First-principles data

When a Ga atom (bonded to 4 O; 3.64 Å from the defect) at an O vacancy holding two H (charge +2; as one H on metal and a hydroxyl; the missing O was bonded to 2 In and 1 Ga; nearest metals Ga at 1.9 Å, In at 2.3 Å, In at 2.3 Å, Ga at 3.6 Å and In at 3.7 Å) in amorphous InGaO_x (In/Ga = 1/1) is calculated with r²SCAN (remark: not checked against measurements; a learned potential made the glass; without the cell's charged background, about 0.2 eV higher per unit of positive charge; with the core hole its sign may differ), the Ga 1s binding energy shift in the initial-state approximation, relative to the Ga mean in the pristine film is -0.34 eV and the initial-state chemical shift of the Ga 1s XPS binding energy from the same atom's defect-free value is -0.11 eV. We ran HSE06 at r2SCAN's lattice on the O–H complex (O_As–H_i) in zinc-blende AlAs (F-43m) (charge 0, Cs symmetry, local vibrational mode: the highest of 10 found about its light atoms, mainly a stretch of Al-H) (remark: further local modes may be missing; rough, as the stretch pulls hard on its neighbours) and found that its harmonic vibrational frequency (64-site supercell, single k-point) is 1619 1/cm. When the gas-phase reaction Ag(dmap) + H2O → Ag(OH) + Hdmap (dmap: 1-dimethylamino-2-propoxo) is calculated with transition-state theory on CCSD(T)//PBE0-D3(BJ) (remark: not checked against measurements; the saddle lies below the separated products; the reactants first form a complex; the barrier from the reactants' complex may be much higher), the log10 of the reaction frequency per molecule (s⁻¹) in 100 Pa of co-reactant at 200 °C is 2.9, the log10 of the reaction frequency per molecule (s⁻¹) in 100 Pa of co-reactant at 300 °C is 3.8 and the log10 of the reaction frequency per molecule (s⁻¹) in 100 Pa of co-reactant at 400 °C is 4.3. When a substitutional Si impurity at the As site in zinc-blende GaAs (F-43m) (charge state -1) is calculated with r²SCAN, the mean QTAIM charge q(Ga) of 4 atoms 2.4 Å from the centre of the defect is 0.49 e and the mean QTAIM charge q(As) of 11 atoms 4.0 Å from the centre of the defect is -0.67 e. We ran PBE0-D3(BJ)/SMD//B3LYP-D4 with 12 explicit outer waters on the binding of H2P2O7²⁻ to [Ga(H2O)6]³⁺ in water to give [Ga(H2P2O7)(H2O)4]⁺ and 2 H2O (ligand, in any protonation state: pyrophosphate) (remark: the same calculation in ωB97M-V/SMD missed its lab check; the method's mean absolute error on like measurements is 2.2 log units) and found that its common logarithm of the equilibrium binding constant at 25 °C is 6.7. When a Ga atom (bonded to 5 O at 1.84 to 2.24 Å) in In-Ga-Zn oxide (amorphous, 3:1:2 metal atomic ratio) (quenched sample no. 4, free of defects) is calculated with HSE06 on r2SCAN geometries (remark: such values missed their lab check; a learned potential made the glass), the ⁷¹Ga C_Q is 24.2 MHz. We ran r²SCAN on a substitutional Fe impurity at the Si site in β-Si3N4 (P6_3/m) (spin-polarized, total moment 4 μB at charge state 0 and 5 μB at charge state -1) (remark: the spin is unsure; may be a broken-symmetry spin state; from an extrapolated curve; such barriers missed their lab check, and real ones can be far lower) and found that its height of the crossing point above the initial-state minimum in the configuration coordinate diagram, hole capture at q = -1 is 0.00 eV and its Marcus barrier for valence-band hole capture by the -1 charge state is 0.00 eV. When a Zn atom (bonded to 4 O; 3.99 Å from the defect) at interstitial H (charge +1; as a hydroxyl; nearest metals Ga at 2.5 Å, Zn at 2.5 Å, In at 3.0 Å, Ga at 3.4 Å and In at 3.4 Å) in In-Ga-Zn oxide (amorphous, 1:4:1 metal atomic ratio) is calculated with HSE06 on r2SCAN geometries (remark: such values missed their lab check; a learned potential made the glass; the sign means little, as η is near 1), the C_Q (e²qQ/h) of ⁶⁷Zn is -33.9 MHz. We ran rev-vdW-DF2 on CH2C on a C54 TiSi2(131) surface terminated by both Si and Ti atoms (indexed with a < b < c) and found that its net atoms-in-molecules (AIM) charge of the adsorbate is -1.63 e, its work-function difference between the surface with and without the adsorbate, one adsorbate per 1.11 nm² is -0.12 eV and its highest harmonic wavenumber of the adsorbate is 3063 1/cm. We ran r²SCAN on a Ga atom (neighbours O at 1.84, 1.85 and 1.87 Å; nearest metal Ga at 2.75 Å; 1.77 Å from the defect) with the most spin in its sphere at an O vacancy (charge +1; the missing O was bonded to 2 In and 2 Ga; nearest metals Ga at 1.8 Å, In at 2.1 Å, In at 2.2 Å, Ga at 2.5 Å and Ga at 3.8 Å) in amorphous In-Ga oxide (In:Ga = 1:2) (remark: not checked against measurements; a learned potential made the glass; this method's Ga and In couplings were 30 to 70% too small in two measured radicals; the isotropic part lacks core polarization; this form is never the stable one in HSE06) and found that its A_iso(⁶⁹Ga) is 1495 MHz, its ⁶⁹Ga principal hyperfine coupling (smallest in magnitude) is 1430 MHz, its ⁶⁹Ga hyperfine tensor eigenvalue of second-largest magnitude is 1436 MHz and its principal ⁶⁹Ga hyperfine coupling constant of largest magnitude is 1618 MHz. We ran rev-vdW-DF2//r2SCAN+rVV10 on the removal of one surface atom as SiF(g) on Si(100)-(2×1):Cl (one Cl on each dimer atom) with 6.8 Cl per nm² replaced by F (surface unit cell of 1.18 nm²) (remark: not checked against measurements; an upper bound) and found that its E_rem, lowest value among the sites found, any ligands sourced from the surface is 5.54 eV. We ran r²SCAN on the interfacial nitrogen interstitial in coincidence-matched tetragonal MoSi2(110)/3C-SiC(111) with the SiC slab terminated by Si (solute at the most stable interstitial site, one per 0.71 nm², 4:9 coincidence cell, 0.1° rotation, SiC strained by -2% and -2.3%) (remark: not checked against measurements; an idealized interface, with no sites tried inside the SiC) and found that its segregation energy, E_seg, with the solute at an interstitial site in bulk MoSi2 as reference (negative for attraction) is -4.98 eV. We ran r2SCAN+rVV10 on the reaction Si-C + H2 → Si-H + H-C of one molecule with one Si-C bond in amorphous SiOCN with 11% H (modelled as Si40O40N18C10H14) (at one 1.99 Å bond picked for a low transition state, with the attacked Si bonded to 2 O, 1 N and 1 C, and the leaving C to 4 Si at angles of 101°, 109° and 119° to the bond) (remark: this method missed its lab check on reaction energies; the glass is a bond-switching model) and found that its change in Gibbs free energy on reaction at 1 bar per gaseous species and 25 °C is 0.47 eV, its change in Gibbs free energy on reaction at 1 bar per gaseous species and 400 °C is 1.00 eV and its change in Gibbs free energy on reaction at 1 bar per gaseous species and 900 °C is 1.71 eV. We ran r2SCAN-D4//ωB97X-D3(BJ) on gaseous OsMe⁻ (triplet, anion of: methylosmium) (remark: a ground state's spin is unsure) and found that its ΔE_elec (quintet − triplet) is 0.22 eV. When a substitutional Mo dopant in Rh (Fm-3m) is calculated with RPBE on r2SCAN geometries (remark: not checked against measurements), the solution energy of Mo relative to bulk Mo is -0.94 eV. When SiH2Cl2/W(110) is calculated with r2SCAN+rVV10//rev-vdW-DF2 (remark: the same calculation in rev-vdW-DF2 missed its lab check on binding energies; some starts fell apart, so it may be short-lived), the harmonic Gibbs free energy of adsorption at 10 Pa and 200 °C is -1.91 eV, the harmonic Gibbs free energy of adsorption at 10 Pa and 300 °C is -1.65 eV and the harmonic Gibbs free energy of adsorption at 10 Pa and 400 °C is -1.39 eV.